Simulation summary

Within r²SCAN+rVV10, BaMgF4 (010) [Cmc2_1] on a BaHfN2 (001) [P4/nmm] substrate is found to have a work of separation of 0.76 J/m², a shortest distance across of 2.55 Å and an interface dipole of 1.31 eV.
R3m NiS(11-20) on Pnna GeAsSe(001) was studied in r²SCAN+rVV10 (remark: this method failed a lab check: work of separation), where its work of separation equals 0.26 J/m².